Simulation summary

formula, space group, case, method, a [Å], c-axis lattice parameter [Å], density [g/cc], mean nearest-neighbour distance [Å], shortest center-to-vertex distance in the Si coordination polyhedron [Å], longest Si–neighbour distance in the first coordination sphere [Å]
GeSi2, P-3m1, (0001)-plane biaxial strain: +2%, GGA-PBEsol, 3.973, 9.447, 3.312, 2.375, 2.352, 2.421